1. Pd2Si [P-62m], substitutional Mo on the Pd site (MoPd), lowest-energy inequivalent site: PBEsol on r2SCAN geometries (remark: not checked against measurements) heat of solution of molybdenum (references: bulk Mo and bulk Pd) 1.83 eV
2. Mo2C [Pbcn], Be on C's site, rich limits set by the pure elements or spontaneous vacancies, ignoring other compounds: RPBE on r2SCAN geometries (remark: not checked against measurements) Be impurity formation energy in the Mo-rich limit, referenced to bulk Be 1.37 eV, Be impurity formation energy in the C-rich limit, referenced to bulk Be 1.92 eV
3. TiSi2 [Cmcm], substitutional Li on the Ti site (LiTi): PBEsol on r2SCAN geometries (remark: not checked against measurements) heat of solution of lithium (references: bulk Li and bulk Ti) 2.27 eV
4. amorphous phase of GeSe2, one CO molecule, min.-energy site, 1 cell, d(center–nearest atom) = 3.2 Å in pristine glass, min. contact d(C···Se) = 3.22 Å: r2SCAN+rVV10 (remark: not checked against measurements; a learned potential made the glass) incorporation energy E_inc (free-gas reference, negative means bound) -0.21 eV, zero-point vibrational energy (ZPVE) correction to the solution energy 0.03 eV
5. ScAl [Pm-3m], substitutional Fe on the Sc site (FeSc): PBEsol on r2SCAN geometries (remark: not checked against measurements; may not be converged with the cell's size) heat of solution of iron (references: bulk Fe and bulk Sc) 1.37 eV
6. Ti5Si3 [P63/mcm], La on Ti's site, the lowest of the inequivalent sites: PBEsol on r2SCAN geometries (remark: not checked against measurements) heat of solution of lanthanum (references: bulk La and bulk Ti) 2.30 eV
7. TaSi2 [P6_222], substitutional Bi on the Si site (BiSi): r²SCAN (remark: not checked against measurements) heat of solution of bismuth (references: bulk Bi and bulk Si) 3.55 eV
8. Ta4N3 [I4/mmm], Rh on N's site, vacancy-ordered rock-salt structure, the lowest of the inequivalent sites: RPBE on r2SCAN geometries (remark: not checked against measurements) heat of solution of rhodium (references: bulk Rh, N2) 5.84 eV
9. interstitial Au in amorphous SiO2, q = 0, average of the lowest-energy sites of the cells: DD-PBE0 on r2SCAN geometries (remark: not checked against measurements; a learned potential made the glass) insertion energy relative to an isolated Au atom 0.08 eV
10. Mo3Al [Pm-3n], P interstitial defect (P(i)), favoured position for P, neighbours 3 Mo and 2 Al, strong Mo relaxation off the ideal lattice, P supplied by P2 gas: r2SCAN+rVV10 on rescaled r2SCAN geometries (remark: not checked against measurements) energy of solution ΔE_sol (ZPE not included) 3.25 eV, dissolution energy with r2SCAN zero-point correction 3.30 eV
11. Mo3Si [Pm-3n], P at a vacancy trap on the Mo sublattice, P coordination: 6 Mo + 3 Si, incl. E_f of the Mo vacancy, μ_P from P2(g), μ_Mo from elemental Mo: r2SCAN+rVV10 on rescaled r2SCAN geometries (remark: not checked against measurements) energy of solution ΔE_sol (ZPE not included) 0.24 eV, dissolution energy with r2SCAN zero-point correction 0.27 eV
12. amorphous Y2O3, one triplet O2 molecule, at one cell's lowest site, centred 1.37 Å from the nearest atom of the undisturbed glass, closest contact O to O 2.54 Å: PBE0-D3(BJ) on r2SCAN+rVV10 geometries (remark: not checked against measurements; a learned potential made the glass; bonds of the glass change; the search can miss sites where the gas takes an electron or reacts; counted from a lower form of the glass; the gas is partly an ion, which semilocal DFT favours; some of the gas's spin passes to the glass) incorporation energy E_inc (free-gas reference, negative means bound) 0.83 eV
13. Ni3Si [Pm-3m], I interstitial defect (I(i)), ground-state site, I source: HI, by-product: H2: PBEsol on rescaled r2SCAN geometries (remark: not checked against measurements; the lowest interstitial has a host atom off its site, which may take a high barrier to reach; the whole cell distorts with the interstitial, so it may depend much on the cell's size; the small cell strains the interstitial, raising its energy) energy of solution ΔE_sol (ZPE not included) 7.39 eV, dissolution energy with r2SCAN zero-point correction 7.41 eV
14. added yttrium atom in amorphous SiOₓ at x = 1.5, q = +3 e, Fermi level in mid-gap, arithmetic mean over the global-minimum sites of the cells: DD-PBE0 on r2SCAN geometries (remark: not checked against measurements; the glass is a bond-switching model; the glass settled further in some cells) insertion energy relative to an isolated Y atom -1.59 eV
15. Ru2Al3 [I4/mmm], C trapped at a vacancy of Ru, C next to 4 Ru and 1 Al, one Al atom moved from its own site to a site of Ru, including the vacancy's formation, C taken from diamond, removed Ru referred to the pure element: r2SCAN+rVV10 on rescaled r2SCAN geometries (remark: not checked against measurements) energy of solution ΔE_sol (ZPE not included) 3.85 eV
16. RuSi [Pm-3m], Pd on Ru's site: r²SCAN (remark: not checked against measurements; may not be converged with the cell's size) heat of solution of palladium (references: bulk Pd and bulk Ru) 1.75 eV